Simulation summary

formula  method  remark  Pt-I distance to the leaving ligand in the reactant [Å]  total Wiberg-Mayer bond order to the leaving ligand  relaxed force constant of the bond that breaks [N/m]  Bader charge on the leaving ligand in the reactant [e]  electronic dissociation energy to unrelaxed fragments [kJ/mol]
gas-phase reaction PtI → Pt + I  PBE0-D3(BJ)  spin-orbit coupling is treated only roughly  2.414  1.28  233  -0.01  284